Computed values

- TaRhNiCu in I4̄m2, No. 119: r2SCAN meta-GGA ΔHf -0.36 eV per atom
- Pd₃FeZn₂ in P4/mmm, No. 123: DFT-LDA ΔHf -0.36 eV per atom
- Ir₂AgAuSn₈ in I4/mmm, No. 139: r²SCAN+SOC ΔHf -0.11 eV per atom
- ordered Ba₀.₅Ca₀.₅HfO₃ in Imm2, No. 44: r2SCAN meta-GGA ΔHf -3.61 eV per atom
- WV₃C₄ in P6̄m2, No. 187: AM05 ΔHf -0.12 eV per atom
- InTaF₆ in R3̄, No. 148: DFT-LDA ΔHf -3.00 eV per atom
- Ta₂Mo₃N₅ in P6̄m2, No. 187: optPBE-vdW ΔHf -0.73 eV per atom
- LaRh₂B₂C in I4/mmm, No. 139: MACE-MPA-0 (machine-learned potential) ΔHf -0.65 eV per atom
- SrCu₂Ga₃ in P6/mmm, No. 191: r²SCAN+rVV10 (remark: doubtful: it includes the strain energy of another functional's geometry) ΔHf -0.34 eV per atom
- ZrIrCu in Cmcm, No. 63: DFT (PBEsol) ΔHf -0.57 eV per atom
- Ir4Pt2NiRhAl4 in I4mm: DFT (PBEsol) ΔHf -0.53 eV per atom
- ordered BaSrTiTe₁.₅Se₂.₅ in P1, No. 1: PET-OMat-S (machine-learned potential) ΔHf -1.50 eV per atom
- Sb₂AsS₂ in C2/m, No. 12: rVV10 ΔHf -0.27 eV per atom
- Sc₃RuAg₂ in P4/mmm, No. 123: DFT (PBEsol) ΔHf -0.43 eV per atom
- CaNi₂As₂ in P3̄m1, No. 164: AM05 ΔHf -0.60 eV per atom
- CaLa₂Zn in P4/mmm, No. 123: mBEEF ΔHf -0.15 eV per atom
- Ge₂NiF₆ in P3̄, No. 147: MS1 (remark: doubtful: it includes the strain energy of another functional's geometry) ΔHf -1.92 eV per atom
- TaRhPb in F-43m: DFT-LDA ΔHf -0.14 eV per atom
- Y₂MoNbSi₂ in P4̄m2, No. 115: OFR2 (remark: doubtful) ΔHf -0.66 eV per atom
- Zr₂TiS₆ in C2/m, No. 12: optB88-vdW (remark: doubtful: it includes the strain energy of another functional's geometry) ΔHf -1.67 eV per atom
- HfTi₂N in Cmmm, No. 65: HSE06 hybrid DFT ΔHf -1.10 eV per atom
- ZrSnS₂Se₂ in Cm, No. 8: r²SCAN+D3(BJ) ΔHf -1.06 eV per atom
- Rh₂CuGa in Fm3̄m, No. 225: rev-vdW-DF2 ΔHf -0.32 eV per atom
- Al₃PO₇ in R3m, No. 160: r2SCAN meta-GGA ΔHf -3.05 eV per atom